{"compound": "orthorhombic Ag24InSn7", "space_group": "Imm2, No. 44", "method": "r2SCAN meta-GGA", "bulk modulus [GPa]": 90}
{"compound": "rhombohedral CdGa4Sb4Te", "space_group": "R3m, No. 160", "method": "r2SCAN meta-GGA", "density [g/cm³]": 5.57, "energy above competing phases [meV/atom]": 22, "cohesive energy [eV/atom]": 2.77}
{"compound": "orthorhombic ZnBe2S3", "space_group": "Fdd2, No. 43", "method": "r2SCAN+rVV10", "flatness of the equilibrium shape": 1}
{"compound": "cubic SrVO3", "system": "double counting: following, kelvin: 600", "method": "r2SCAN+DMFT at 600 K, paramagnetic", "paramagnet's gap by DMFT [eV]": 0.0}
{"compound": "Na8Tl7Ni8SbF48", "space_group": "P3", "method": "HSE06 hybrid DFT", "remark": "the magnetic order is undecided", "largest atomic moment [μB]": 1.76, "magnetisation [T]": 0.00, "lead of parallel spins over the best other order [meV per magnetic atom]": 0.0}
{"compound": "monoclinic Pt6Si5", "space_group": "P21/m, No. 11", "method": "r2SCAN meta-GGA", "bulk modulus [GPa]": 198}
{"compound": "beta-SrGe(PO4)2", "method": "r2SCAN+rVV10", "elongation of the equilibrium shape": 1.06, "flatness of the equilibrium shape": 1.398, "share of the equilibrium shape on its main form of face [%]": 57, "mean surface energy of the equilibrium shape [J/m²]": 0.92, "formation energy of a 5 nm particle [eV per atom]": -2.504, "sphericity of the equilibrium shape": 0.84}
{"compound": "monoclinic lanthanum stannate", "space_group": "C2/m, No. 12", "method": "HSE06 hybrid DFT", "calculated band gap [eV]": 4.42, "measured": "La2Sn2O7 (pyrochlore, Fd-3m): band gap 4.5 eV"}
{"compound": "orthorhombic K2CdSnO4", "space_group": "Pmn21, No. 31", "system": "(010) slab", "method": "r2SCAN+rVV10", "semilocal ionisation energy [eV]": 4.23, "semilocal electron affinity [eV]": 2.15}
{"compound": "ScAl7N8", "space_group": "Cm", "system": "(001) surface", "method": "r2SCAN meta-GGA", "remark": "from the mean of two faces 1.8 eV apart; about 0.4 eV more on a face of like energy", "semilocal electron affinity [eV]": 0.89, "semilocal ionisation energy [eV]": 5.55}
{"compound": "trigonal Hf8Si(CN2)3N10", "space_group": "P-3m1, No. 164", "method": "r2SCANh", "calculated band gap [eV]": 2.21}
{"compound": "monoclinic SrMg9Ag3", "space_group": "C2/m, No. 12", "method": "r2SCAN meta-GGA", "volume [Å³/atom]": 22.3}